Calculated properties

When amorphous indium gallium oxide (1:2 In:Ga) with one O replaced by F (on a host O site, original nearest neighbours Ga (1.81 Å), Ga (1.86 Å) and In (2.06 Å)) is calculated with DD-PBE0 (remark: a learned potential made the glass; not checked against measurements; one site in one model), the Fermi level, counted upwards from the conduction band minimum, at which the ion takes two electrons and parts into a neutral O vacancy and a distant ion (charge +1) is -0.09 eV.